At the PBEsol + dilute-defect thermodynamics level, MoSi2 (space group I4/mmm) (0.2 at.% excess Si) (remark: the same calculation in r2SCAN missed its lab check on diffusion in compounds; may not be converged with the cell's size) shows an effective activation energy of Si vacancy diffusion along the c axis at 300 °C (formation + migration) of 4.73 eV.